First-principles data

crystal, space group, case, theory, result, measured
bismuth iron gallium oxide Bi₂FeGaO₆, "R3, rhombohedral", -, DFT-r2SCAN, formation energy -1.55 eV/atom, -
Ca-Cd-Pb compound Ca₄Cd₃Pb, "Im3̄m, cubic", -, r2SCAN+rVV10, formation energy -0.49 eV/atom, -
Sc-Co-Cu compound Sc₄Co₃Cu, "P4/mmm, tetragonal", -, DFT-r2SCAN, surface energy of the lowest termination of the easiest face 1.02 J/m²; work function of the lowest termination of the easiest face 3.38 eV, -
monoclinic InGaO₃, -, neutral O vacancy (V_O), r2SCAN+rVV10, change of the net moment by a vacancy 0.00 μB, -
Cd₃Zn₂TeSe₄, "Imm2, orthorhombic", neutral Cd vacancy (V_Cd), r2SCAN+rVV10, change of the net moment by a vacancy 0.00 μB, -
iron tungsten nitride FeWN₂, "P6₃/mmc, hexagonal", (0001) slab, DFT-r2SCAN, surface energy 2.19 J/m2, -
Sc-Ru-Al compound Sc₁₆RuAl₄₇, "I4/mmm, tetragonal", -, DFT-r2SCAN, magnetic moment 0.00 μB/atom, -
C15 ZrCo₂, -, -, DFT-r2SCAN, largest atomic moment 1.39 μB; magnetisation 0.56 T; size of the spin polarisation at Fermi level 33 %; lead of parallel spins over the best other order 49 meV per magnetic atom, -
magnesium tungsten oxide Mg₂WO₅, "Cmcm, orthorhombic", (110) slab, DFT-r2SCAN, surface energy 0.73 J/m2, -
LaBi3Fe4O12, Pm, -, r2SCAN+U, theoretical band gap 2.37 eV, -
manganese iron germanide Mn₃Fe₂Ge₃, "P6₃/mcm, hexagonal", "double counting: fixed, kelvin: 600", r2SCAN+DMFT at 600 K with a fixed double counting, "magnetic ions' share of the states at the poorer edge of the gap by DMFT, taken as 0 if there is no gap or a wide band sets it 0.00 %", -
indium gallium telluride InGaTe₃, "Cc, monoclinic", -, DFT-r2SCAN, volume 34.7 Å³/atom, -
Zn4SeS3, R3m, interstitial F, the study of a defect in DD-RSH-CAM (with r2SCAN's lattice and size correction), "defect's donor level by DD-RSH-CAM, below the conduction-band bottom 2.70 eV; defect's acceptor level by DD-RSH-CAM, above the valence-band top 0.66 eV; defect's deepest level by DD-RSH-CAM, from the nearer band edge 0.66 eV", -
Sc3GaO6, R-3, -, DFT-HSE06, "complexity factor of the electrons in HSE06 2.3; electron mass in HSE06, in the lightest direction 2.76 mₑ; electron mass in HSE06, in the heaviest direction 3.13 mₑ; least vertical distance from the electrons' band to the next, near its edge, in HSE06 0.15 eV; assured complexity factor of the electrons in HSE06 2.3; assured density-of-states mass of the electrons in HSE06 4.26 mₑ", -
rock-salt MgS, -, -, DFT-HSE06, theoretical least direct gap 4.86 eV; density 2.67 g/cm³; energy above competing phases -801 meV/atom, "density = 2.68 g/cm³ (cubic, theoretical density)"
Zr₄C₂O, "C2/m, monoclinic", -, DFT-r2SCAN, volume 14.5 Å³/atom, -